Simulation summary

According to a collision-limit estimate on PBE0-D3(BJ), the gas-phase reaction WF6(NH2Me) → WF6 + MeNH2 (remark: not checked against measurements; at the collision or kT/h limit) has a log10 of an upper bound on the high-pressure rate constant in s⁻¹ at 400 °C of 13.1. According to a collision-limit estimate on PBE0-D3(BJ), the gas-phase reaction Co(CO)2(NO)(PEt3) → Co(CO)(NO)(PEt3) + CO (remark: not checked against measurements; the functionals disagree widely) has a log10 of an upper bound on the high-pressure rate constant in s⁻¹ at 200 °C of 1.5, a log10 of an upper bound on the high-pressure rate constant in s⁻¹ at 300 °C of 4.5 and a log10 of an upper bound on the high-pressure rate constant in s⁻¹ at 400 °C of 6.6. According to a collision-limit estimate on CCSD(T)//PBE0-D3(BJ), the gas-phase reaction As(OH)2 → As(OH) + OH (remark: not checked against measurements) has a log10 of an upper bound on the high-pressure rate constant in s⁻¹ at 200 °C of -20.7, a log10 of an upper bound on the high-pressure rate constant in s⁻¹ at 300 °C of -14.2 and a log10 of an upper bound on the high-pressure rate constant in s⁻¹ at 400 °C of -9.6. At the a collision-limit estimate on ωB97M-V//PBE0-D3(BJ) level, the gas-phase reaction In(NMe2)2(OH) → In(NMe2)(OH) + NMe2 (remark: not checked against measurements) shows a log10 of an upper bound on the high-pressure rate constant in s⁻¹ at 200 °C of -5.7, a log10 of an upper bound on the high-pressure rate constant in s⁻¹ at 300 °C of -1.3 and a log10 of an upper bound on the high-pressure rate constant in s⁻¹ at 400 °C of 1.8.